Simulation summary

With rev-vdW-DF2//r²SCAN+rVV10, we obtain for the reaction Mo(PhEt)2 → C16H19Mo* + H* (by C-H scission; Mo(PhEt)2 = bis(ethylbenzene)molybdenum) at a full inhibitor layer of acetylacetone (enol) (bound by Hacac → C5H7O2* + ½ H2; 2.7 per nm²), less one molecule per cell, on clean W(110) (1.48 nm² surface unit cell) (remark: not checked against measurements) a transition-state energy (relative to the separated reactants) of -0.68 eV, an activation barrier (from the adsorbed state) of 0.02 eV, a shift of the transition-state energy by the inhibitor (inhibited less uninhibited surface, each at its best site) of 2.56 eV and a reaction energy (from the separated reactants to the adsorbed products) of -1.72 eV.
Calculations on the decomposition step of surface-bound cyclic C(CH2CH3)CH2CH2CH2CH2CH to cyclic C(CH2CH3)CH2CH2CH2CHCH plus adsorbed H on Ru(10-15) with rev-vdW-DF2 (remark: this method missed its lab check) yield an activation barrier from the adsorbed reactant of 0.06 eV and an energy of the transition state relative to the gas-phase reactant of -2.08 eV.
Calculations on MoO2Br2 adsorbed on a full inhibitor layer of aniline (bound by aniline + OH* → C6H6N* + H2O; 4.5 per nm²), less one molecule per cell, on amorphous Al2O3 with 7.2×10¹⁴ OH/cm² (1.11 nm² surface unit cell) with HSE06-D3(BJ)//r²SCAN+rVV10 (remark: not checked against measurements; one patch of a glass that a learned potential made; the slab has a lower form) yield a molecular adsorption energy (negative if bound) of -0.89 eV.
Calculations on slip by 1/6[11-2] on the (111) plane in AlP (aluminum phosphide) [F-43m] (glide set) with PBEsol on r²SCAN geometries (remark: not checked against measurements) yield a unstable stacking fault energy (relaxed only along the normal) of 1424 mJ/m² and a fault energy after the whole slip (relaxed only along the normal) of 11.1 mJ/m².
Calculations on the reaction O-H* + MoOCl4 → O-MoOCl3* + HCl on (101)-oriented α-cristobalite SiO2 with single ≡Si–OH groups at a surface concentration of 4.9 nm⁻² (1.63 nm² surface unit cell) with ωB97M-V//r²SCAN+rVV10 (remark: not checked against measurements) yield a reaction energy (from the separated reactants to the adsorbed products) of -0.73 eV, a reaction energy (from the separated reactants to the separated products) of -0.29 eV and a desorption energy of the gaseous product of 0.44 eV.
Calculations on the reaction SiH3CH3(g) → SiH2CH3* + H* (dissociative adsorption; SiH2CH3 goes to the Ge atom and H to the Si atom) at the two atoms of one dimer (bare Si and bare Ge) on H/Si(001)-(2×1), H-covered everywhere but the reaction site (surface cell area 2.36 nm²) with transition-state theory on rev-vdW-DF2//r²SCAN+rVV10 (remark: r2SCAN+rVV10 missed its lab check on barriers) yield a log10 of the rate of crossing the barrier in s⁻¹ (from the gas at 1 Torr, per free site, 400 °C) of 1.7, a log10 of the rate of crossing the barrier in s⁻¹ (from the gas at 1 Torr, per free site, 600 °C) of 1.8, a log10 of the rate of crossing the barrier in s⁻¹ (from the gas at 1 Torr, per free site, 800 °C) of 1.8, a log10 of the rate of crossing the barrier in s⁻¹ (from the gas at 1 Torr, per free site, 1000 °C) of 1.9, a log10 of the rate constant of crossing the barrier in s⁻¹ (from the adsorbed state, 400 °C) of 8.9 and a log10 of the rate constant of crossing the barrier in s⁻¹ (from the adsorbed state, 600 °C) of 9.6.
Calculations on the aqueous conversion of [Ni(C2H4NO2)(H2O)4]⁺ (octahedral, triplet, ligand bound by 1 O on N and 1 carbonyl O, protonated at amide N) to [Ni(C2H4NO2)(H2O)5]⁺ (octahedral, triplet, ligand bound by 1 carbonyl O, protonated at amide N) (balanced by liquid water; ligand, in any protonation state: acetohydroxamate) with LC-ωPBE-D3(BJ)/SMD//B3LYP-D4 with no outer waters (remark: not checked against measurements; a structure keeps a stray imaginary mode) yield a standard Gibbs energy change at 25 °C of 33.7 kJ/mol.
With r²SCAN, we obtain for an O atom (bonded to 3 In and 1 Zn; 3.77 Å from the defect) at an O vacancy (charge 0; the missing O was bonded to 4 In; nearest metals In at 2.2 Å, In at 2.2 Å, In at 2.4 Å, In at 2.4 Å and In at 3.1 Å) in In-Ga-Zn oxide (amorphous, 4:2:3 metal atomic ratio) (remark: not checked against measurements; a learned potential made the glass; with the core hole its sign may differ) an initial-state O 1s binding-energy shift (relative to its element's mean in the defect-free film) of -0.58 eV and an initial-state O 1s binding-energy shift (relative to the same atom without the defect) of -0.04 eV.